## tetragonal Mo<sub>8</sub>ZnAl (#129)
a learned potential, on a structure that the potential relaxed and DFT didn't results
equilibrium volume V<sub>0</sub> from ML force field relaxation only (no DFT relaxation): 15.27 A^3/atom
energy of formation ΔE<sub>f</sub> from a machine-learned interatomic potential at the geometry optimized with that potential rather than DFT: 0.096 eV atom⁻¹
machine-learned force field energy above the hull of competing phases (MLFF-optimised geometry, not optimised by DFT): 192 meV per atom